DFT results

compound, symmetry, theory, heat of formation [eV atom⁻¹]
Y₂GeAs, Cmcm, r2SCAN+rVV10, -1.4